DFT results

Formula; System; Functional; Remark; Result
gaseous SnMe3I; name: iodotrimethyltin; binary-encounter-Bethe (BEB) theory on Hartree-Fock orbitals with an ωB97M-V threshold; not checked against measurements; "maximum total electron ionization cross section σ_max 18.4 Å²; electron energy at the ionization cross section maximum 62 eV"
gaseous Ir(EtCp)(CO)2; 10 Pa in 100 Pa of N2; unimolecular rate theory on r²SCAN-D4//PBE0-D3(BJ); "the same calculation in ωB97M-V missed its lab check on main-group rates; the fastest channel needs a change of spin, so may be far slower; a ground state's spin is unsure"; "common logarithm of the upper bound to the total one-step unimolecular thermal decomposition rate in s⁻¹ at 100 °C -22.8; common logarithm of the upper bound to the total one-step unimolecular thermal decomposition rate in s⁻¹ at 200 °C -14.0; common logarithm of the upper bound to the total one-step unimolecular thermal decomposition rate in s⁻¹ at 300 °C -8.2; common logarithm of the upper bound to the total one-step unimolecular thermal decomposition rate in s⁻¹ at 400 °C -4.2; temperature at which the maximum estimate of the total one-step unimolecular dissociation rate reaches 0.01 s⁻¹ 475 °C"
m-hafnium(IV) oxide; point defect Cᵢ, charge +1, spin 1/2, about C1 symmetry, nucleus: O with 1 C at 1.41 Å and 3 Hf at 2.16 to 2.32 Å, 1.41 Å from the atom with the most spin; r²SCAN on HSE06 geometries; in a test radical the isotropic part was over 25% off the all-electron value; "isotropic ¹⁷O HFCC -23.9 MHz; axial component of the ¹⁷O hyperfine tensor, (A∥ − A_iso)/2 -14.3 MHz"
EI fragmentation GeCl₂(OH) + e⁻ → [OH]⁺ + GeCl₂ + 2e⁻ (gas phase); -; ωB97M-V//ωB97X-D3(BJ); not checked against measurements; thermochemical threshold Eth(0 K) 15.11 eV
NMe3 adsorbed on amorphous SiO2 with 4.1 OH per nm²; coverage 0.69 per nm², intact; ωB97M-V//r²SCAN+rVV10; "the same calculation in r2SCAN+rVV10 missed its lab check; one small patch, and a learned potential made the glass; the surface is metastable, as it has a lower form; at best metastable, as a reacted form is lower in r2SCAN+rVV10"; E_slab+ads − E_slab − E_ads,free -0.88 eV
Si-Si bond cleavage in Si(SiH₃)(OH)F-SiH₃ (a cluster model of silicon) by OH⁻ in aqueous solution; 3 further explicit waters, etchant at 1 mol/L, associative path; LC-ωPBE-D3(BJ)/SMD//B3LYP-D4; this method missed its lab check; "Gibbs free energy of the reactant complex relative to the separated reactants at 25 °C -20.6 kJ/mol; free energy of TS1 with respect to the isolated reactants at 25 °C (Si–O formation with 2 H transfers) 22.3 kJ/mol; Gibbs free energy at 25 °C of adduct intermediate Int1 referenced to the infinitely separated reactants -21.9 kJ/mol; ΔG(separated reactants → TS2) for Si–Si bond cleavage at 25 °C 10.3 kJ/mol; Gibbs energy of the 2nd intermediate with respect to the infinitely separated reactants at 25 °C (bond ruptured, new group attached to the centre) -7.0 kJ/mol; Gibbs energy ΔG of transition state 3 (hydrogen transfer step) with respect to infinitely separated reactants at 25 °C -8.3 kJ/mol"
reaction Mo((CH3)3CN)2(N(CH3)2)N* + H* → Mo((CH3)3CN)2N* + HN(CH3)2* on Mo/N-terminated β-Mo2N(001); -; optB88-vdW//rev-vdW-DF2; "this method puts whole depositions too far uphill; the program warned about an electronic state"; reaction energy for separately adsorbed reactants and products 0.48 eV
hcp cobalt metal; migration of the B interstitial, path: the lowest for long-range travel within one plane; RPBE; this method missed its lab check; "activation energy for migration under hydrostatic strain, volume change -1.5% 0.949 eV; activation energy for migration under hydrostatic strain, volume change +1.5% 0.893 eV; diffusion barrier at -2% equibiaxial strain in the (001) plane 0.814 eV; diffusion barrier at +2% equibiaxial strain in the (001) plane 0.978 eV; activation energy for migration in the most favorable orientation, uniaxially stressed along [100] to -1% strain 0.900 eV; activation energy for migration in the most favorable orientation, uniaxially stressed along [100] to +1% strain 0.918 eV"